Computed values

La2CuAu3Zn4 [P-4m2] / DFT-r2SCAN / Cu quadrupolar coupling magnitude: 9.36 MHz / highest NQR transition frequency for Cu: 4.68 MHz
AgCrTiS4 [I212121] / DFT-r2SCAN / bulk modulus B: 85 GPa
RaTcH9 [P63/mmc] / DFT-r2SCAN / ⟨V$_{Bader}$⟩(Ra): 30.4 Å3 / ⟨V$_{Bader}$⟩(Tc): 12.9 Å3 / ⟨V$_{Bader}$⟩(H): 8.7 Å3
Mn$_{5}$Cr$_{4}$V [P4/mmm, #123] / DFT-r2SCAN / ratio of absorption cross-section to particle volume for a small sphere suspended in water at wavelengths of 400 to 700 nm: 12 μm²/μm³ / ratio of absorption cross-section to particle volume for a small sphere suspended in water at wavelengths of 700 to 1350 nm: 8.3 μm²/μm³
HfNpSr$_{2}$O$_{6}$ [C2/m, #12] / r²SCAN+U / highest spin moment in any atom-centred sphere: 2.60 Bohr magnetons
V2Te2O9 [Fdd2] / DFT-r2SCAN / shear modulus of elasticity: 27.2 GPa / Young's modulus: 66.3 GPa / ν: 0.22 / ρ: 4.80 g/cm³ / bulk modulus B: 39.1 GPa / universal anisotropy index A^U: 0.38
PbTeO4 [C2/c] / r²SCAN shifted to the HSE06 gap / principal refractive index at 589 nm (axis inclined 34° to c): 2.24 / refractive index at 589 nm for light polarized along b: 2.28 / 589 nm refractive index along an indicatrix axis inclined at 19° to a: 2.31
MnVP$_{4}$O$_{14}$ [P1, #1] / r²SCAN+U / net spin moment: 0.20 μB/atom